According to optB88-vdW on rev-vdW-DF2 geometries, an ordered monolayer of the alcohol C12H26O (R-OH → RO* + ½ H2, R = dodecyl) on pristine Co(0001) (5.44 molecules per nm², 2 per cell) (remark: not checked against measurements; uncertain by about 0.2 μB) has an adsorption-induced change in the spin magnetic moment of the ferromagnetic slab of 0.0 μB per molecule.
According to rev-vdW-DF2, an ordered monolayer of the thiol C6H6S (R-SH → RS* + ½ H2, R = phenyl) on pristine Ni(111) (3.85 molecules per nm², 2 per cell) (remark: not checked against measurements; uncertain by about 0.2 μB; a ring has leant over, and binds through its carbons) has an adsorption-induced change in the spin magnetic moment of the ferromagnetic slab of -0.7 μB per molecule.